Within r2SCAN on HSE06 geometries, a Ca_Sn center in rutile tin dioxide (charge 0, spin 1, about C2v symmetry, nucleus: Sn with 6 O at 1.96 to 2.14 Å, 2.14 Å from the atom with the most spin, mean of 2 alike) (remark: the isotropic part lacks core polarization) is found to have an isotropic ¹¹⁹Sn hyperfine coupling a of 62.7 MHz and an axial ¹¹⁹Sn hyperfine coupling b (A∥ = a + 2b) of 2.75 MHz.

N on C's site next to Sn on C's site in C [Fd-3m] (charge 0, spin 1/2, about Cs symmetry, nucleus: Sn with 1 N at 1.85 Å and 3 C at 1.88 to 1.92 Å, part of the defect, 2.61 Å from the atom with the most spin) was studied in HSE06 hybrid DFT (remark: the isotropic part lacks core polarization), where its isotropic ¹¹⁹Sn hyperfine coupling a equals 79.5 MHz and its axial ¹¹⁹Sn hyperfine coupling b (A∥ = a + 2b) equals 7.82 MHz.

Oᵢ-Sn_Hf in monoclinic hafnium oxide [#14] (charge +1, spin 1/2, about C1 symmetry, nucleus: Sn with 7 O at 2.03 to 2.40 Å, part of the defect, 2.84 Å from the atom with the most spin) was studied in r2SCAN on HSE06 geometries (remark: the isotropic part lacks core polarization), where its isotropic ¹¹⁹Sn hyperfine coupling a equals -20.4 MHz and its axial ¹¹⁹Sn hyperfine coupling b (A∥ = a + 2b) equals -6.72 MHz.